{"compound": "Fm-3m Cu(100) on Pbam PbZrO3(001)", "method": "r2SCAN+rVV10", "remark": "this method failed a lab check: work of separation", "work of separation [J/m²]": 1.32}
{"compound": "Ti(0001) (P63/mmc) grown on 4H SiC(0001)B, fit 4", "method": "r2SCAN+rVV10", "shortest distance across [Å]": 2.24, "interface dipole [eV]": -1.14}
{"compound": "yttrium iridium tantalum oxide Y2IrTaO7", "space_group": "#74", "method": "r²SCAN", "volume [Å³ per atom]": 12}
{"compound": "I41/amd TiO2(112) on Pa-3 RuS2(100)", "method": "r2SCAN+rVV10", "work of separation [J/m²]": 1.67, "shortest distance across [Å]": 2.12, "interface dipole [eV]": 0.473}
{"compound": "CdF2(111) (Fm-3m) grown on HfSiO4(100) (I41/amd)", "method": "r2SCAN+rVV10", "work of separation [J/m²]": 1.43, "shortest distance across [Å]": 2.04, "interface dipole [eV]": -0.374}
{"compound": "L12 zirconium trialuminide", "experiment": "ZrAl3 (tetragonal, I4/mmm): density = 4.1 g/cm³", "method": "r²SCAN", "density [g/cm³]": 4.19, "energy above competing phases [meV/atom]": 24, "cohesive energy [eV/atom]": 4.62, "states at Fermi level [per eV per atom]": 0.42}
{"compound": "film of Si3N4(10-10) (P63/m) on K3As(0001) (P63/mmc)", "method": "r2SCAN+rVV10 with HSE06 band edges", "valence offset (film less substrate) [eV]": -1.52, "conduction offset (film less substrate) [eV]": 3.55}
{"compound": "VN(100) (Fm-3m) grown on BaNb4O6(001) (P4/mmm)", "method": "r2SCAN+rVV10", "work of separation [J/m²]": 2.36, "shortest distance across [Å]": 2.13, "contact potential [eV]": 0.565}
{"compound": "film of SrCN2(01-12) (R-3m) on SrZrO3(100) (Pm-3m)", "method": "r2SCAN+rVV10 with HSE06 band edges", "valence offset (film less substrate) [eV]": 0.855, "conduction offset (film less substrate) [eV]": 0.414}
{"compound": "BiOBr(001) (P4/nmm) grown on ZnTe(100) (F-43m)", "method": "r2SCAN+rVV10", "work of separation [J/m²]": 0.198, "shortest distance across [Å]": 3.44, "interface dipole [eV]": -0.177}
{"compound": "LaOCl(001) (P4/nmm) grown on Cu3NbSe4(100) (P-43m)", "method": "r2SCAN+rVV10", "shortest distance across [Å]": 2.35}
{"compound": "infinite-layer SrCuO2", "space_group": "P4/mmm", "method": "r²SCAN", "shear modulus [GPa]": 74, "Young's modulus [GPa]": 185}
{"compound": "film of NaHF2(01-12) (R-3m) on Sc2O3(100) (Ia-3), fit 2", "method": "r2SCAN+rVV10 with HSE06 band edges", "valence offset (film less substrate) [eV]": -3.50, "conduction offset (film less substrate) [eV]": 0.223}
{"compound": "InxGa1−xSb (x = 0.25)/AlAs1−xSbx (x = 0.5) heterojunction, coherently strained to (001)-oriented GaAs0.25Sb0.75", "method": "HSE06 + SOC", "electron barrier from the first layer into the second [eV]": 0.138, "hole barrier from the first layer into the second [eV]": 0.871, "calculated first layer's gap [eV]": 0.460, "calculated second layer's gap [eV]": 1.47}
{"compound": "film of MnS(100) (Fm-3m) on HfO2(010) (Pbca)", "method": "r2SCAN+rVV10 with HSE06 band edges", "valence offset (film less substrate) [eV]": 2.57, "conduction offset (film less substrate) [eV]": -0.619}
{"compound": "Pnma LaGaO3(110) on Pcca BiGaO3(010)", "method": "r2SCAN+rVV10 with HSE06 band edges", "valence offset (film less substrate) [eV]": -0.851, "conduction offset (film less substrate) [eV]": 1.71}
{"compound": "KCl(100) (Fm-3m) grown on Cu2ZnSiS4(010) (Pmn21)", "method": "r2SCAN+rVV10", "work of separation [J/m²]": 0.263, "shortest distance across [Å]": 2.40, "interface dipole [eV]": -0.881}
{"compound": "SnSe2(0001) (P-3m1) grown on Pd3P2S8(0001) (P-3m1)", "method": "r2SCAN+rVV10", "work of separation [J/m²]": 0.104, "shortest distance across [Å]": 3.68, "interface dipole [eV]": 0.0696}
{"compound": "Im-3m Fe(110) on Fd-3m ZnAl2O4(110), fit 2", "method": "r2SCAN+rVV10", "shortest distance across [Å]": 1.96, "interface dipole [eV]": 0.174}
{"compound": "BaO(100) (Fm-3m) grown on Ba3P2O8(01-15) (R-3m)", "method": "r2SCAN+rVV10", "work of separation [J/m²]": 0.647, "shortest distance across [Å]": 2.48, "interface dipole [eV]": -1.30}
{"compound": "TiGe2 on InGaAs2(001)", "method": "r²SCAN", "interface energy [J/m²]": 0.994}
{"compound": "hafnium titanium carbide HfTi4C5", "space_group": "#139", "method": "r²SCAN", "volume [Å³ per atom]": 11}
{"compound": "InxGa1−xAs (x = 0.1875)/AlxGa1−xAs (x = 0.4375) heterojunction, coherently strained to (001)-oriented GaAs", "method": "HSE06 + SOC", "electron barrier from the first layer into the second [eV]": 0.552, "hole barrier from the first layer into the second [eV]": 0.329, "calculated first layer's gap [eV]": 1.03, "calculated second layer's gap [eV]": 1.92}
{"compound": "Th-Cu-Sn compound ThCuSn", "space_group": "#194", "method": "r2SCAN+rVV10", "remark": "the magnetic order is undecided", "net magnetic moment [μB per atom]": 0.1}